Simulation summary

DD-RSH-CAM gives interstitial Cr (Cr_i) in zinc-blende BN (remark: a lower state may be missing; this method missed its lab check on levels) an emission width at 300 K (hole capture at charge 0) of 0.72 eV.